First-principles data

With diffusion Monte Carlo on cohesion (with LDA's fixed nodes, against r2SCAN+rVV10), we obtain for CaAlO(AsO4) in C2/c a diffusion Monte Carlo correction to the cohesive energy of -0.13 eV/atom.